Computed values

NiInZrS3 in P-1, No. 2; r2SCAN; mean Bader charge on nickel atoms 0.44 e; mean Bader charge on indium atoms 0.78 e; mean Bader charge on zirconium atoms 2.07 e; mean Bader charge on sulfur atoms -1.10 e
PaCuSi in P63/mmc, No. 194; r2SCAN; mean Bader charge on protactinium atoms 1.60 e; mean Bader charge on copper atoms -0.81 e; mean Bader charge on silicon atoms -0.79 e
Hf2GeSi in Amm2; r2SCAN; mean Bader charge on hafnium atoms 1.36 e; mean Bader charge on germanium atoms -1.43 e; mean Bader charge on silicon atoms -1.28 e
Zr2BC in Cmcm; r2SCAN; mean Bader charge on zirconium atoms 1.75 e; mean Bader charge on boron atoms -1.34 e; mean Bader charge on carbon atoms -2.15 e
KNaSnBr6 in P-31c; r2SCAN+rVV10; mean Bader charge on potassium atoms 0.86 e; mean Bader charge on sodium atoms 0.87 e; mean Bader charge on tin atoms 1.82 e; mean Bader charge on bromine atoms -0.59 e
VMn2Ru3 in P4/mmm, No. 123; r2SCAN; mean Bader charge on vanadium atoms 1.18 e; mean Bader charge on manganese atoms 0.69 e; mean Bader charge on ruthenium atoms -0.85 e
CuGa2S4 in P-42m, No. 111; r2SCAN; mean Bader charge on copper atoms 0.66 e; mean Bader charge on gallium atoms 1.30 e; mean Bader charge on sulfur atoms -0.82 e
La3Ni6Zn2 in Im-3m, No. 229; r2SCAN; mean Bader charge on lanthanum atoms 1.09 e; mean Bader charge on nickel atoms -0.48 e; mean Bader charge on zinc atoms -0.18 e
C13H8N2O5 in Fdd2, No. 43; r2SCAN+rVV10; mean Bader charge on carbon atoms 0.11 e; mean Bader charge on hydrogen atoms 0.11 e; mean Bader charge on oxygen atoms -0.63 e; mean Bader charge on nitrogen atoms 0.37 e
Ba2Pt4GeAs3 in P-4m2, No. 115; r2SCAN; mean Bader charge on barium atoms 1.30 e; mean Bader charge on platinum atoms -0.69 e; mean Bader charge on germanium atoms 0.33 e; mean Bader charge on arsenic atoms -0.05 e
KZnAuSe2 in Cmme; r2SCAN+rVV10; mean Bader charge on potassium atoms 0.85 e; mean Bader charge on zinc atoms 0.79 e; mean Bader charge on gold atoms -0.08 e; mean Bader charge on selenium atoms -0.78 e
AgAlSiSe4 in I-4, No. 82; r2SCAN+rVV10; mean Bader charge on silver atoms 0.34 e; mean Bader charge on aluminum atoms 2.21 e; mean Bader charge on silicon atoms 2.20 e; mean Bader charge on selenium atoms -1.19 e
BiVS2 in P-1, No. 2; r2SCAN; mean Bader charge on bismuth atoms 0.49 e; mean Bader charge on vanadium atoms 1.54 e; mean Bader charge on sulfur atoms -1.01 e
HfNb2Al2 in P4/mbm; r2SCAN; mean Bader charge on hafnium atoms 1.03 e; mean Bader charge on niobium atoms -0.01 e
Ti4TaNi5Sn5 in R3m, No. 160; r2SCAN; mean Bader charge on titanium atoms 1.39 e; mean Bader charge on tantalum atoms 1.21 e; mean Bader charge on nickel atoms -1.13 e; mean Bader charge on tin atoms -0.22 e
KAmPo2 in R-3m; r2SCAN+rVV10; mean Bader charge on potassium atoms 0.78 e; mean Bader charge on americium atoms 1.41 e; mean Bader charge on polonium atoms -1.10 e
KAsH in C2/m; r2SCAN; mean Bader charge on potassium atoms 0.79 e; mean Bader charge on arsenic atoms -0.43 e; mean Bader charge on hydrogen atoms -0.36 e
Pd5AuGa6 in Cmmm, No. 65; r2SCAN; mean Bader charge on palladium atoms -0.52 e; mean Bader charge on gold atoms -0.74 e; mean Bader charge on gallium atoms 0.56 e
Cs2LiScCl6 in R-3m, No. 166; r2SCAN+rVV10; mean Bader charge on cesium atoms 0.88 e; mean Bader charge on lithium atoms 0.91 e; mean Bader charge on scandium atoms 2.01 e; mean Bader charge on chlorine atoms -0.78 e
YPd2Ga2 in I4/mmm, No. 139; r2SCAN; mean Bader charge on yttrium atoms 1.77 e; mean Bader charge on palladium atoms -0.79 e; mean Bader charge on gallium atoms -0.09 e
Mg4Ir7Si6 in Im-3m, No. 229; r2SCAN; mean Bader charge on magnesium atoms 1.67 e; mean Bader charge on iridium atoms -1.39 e; mean Bader charge on silicon atoms 0.51 e
BiCm3Sn4O14 in R-3m, No. 166; r2SCAN; mean Bader charge on bismuth atoms 1.99 e; average QTAIM charge on Cm 2.16 e; mean Bader charge on tin atoms 2.57 e; mean Bader charge on oxygen atoms -1.34 e
Ca6Zn5Ga in Cmmm, No. 65; r2SCAN; mean Bader charge on calcium atoms 1.29 e; mean Bader charge on zinc atoms -1.24 e; mean Bader charge on gallium atoms -1.56 e
BiNi2Te3 in P-3m1, No. 164; r2SCAN+rVV10; mean Bader charge on bismuth atoms 0.41 e; mean Bader charge on nickel atoms -0.03 e; mean Bader charge on tellurium atoms -0.12 e